First-principles data

formula & case & functional & remark & activation free energy at 25 °C (largest rise from the reactants or any earlier minimum) [kJ/mol] & log10 k (Eyring, per bond, k in s⁻¹, 25 °C, 1 M etchant) \\
\hline
the aqueous cleavage of the Ti-N bond of Ti(OH)3-NHTi(OH)3 (a cluster model of the oxidised surface of a nitride of Ti) by H2O2 (keeping its O-O bond) & 3 further explicit waters, etchant at 1 mol/L, a path on which the metal first binds the new group & r2SCAN-D4/SMD//B3LYP-D4 & this method missed its lab check; the metal has fewer neighbors than in many solids, so may react far more easily than its film; the metal may hold too few waters; ωB97M-V's barriers on metals are below measured ones; forms with a further bridge, which can be much lower, were left out & 28.8 & 7.8 \\